ilmenite LiNbO3, -2% equibiaxial strain in (11-20) by CHGNet 0.3.0 (machine-learned potential) -> frequency of the lowest Γ-point optical mode (negative values denote imaginary frequencies) 124.8 cm-1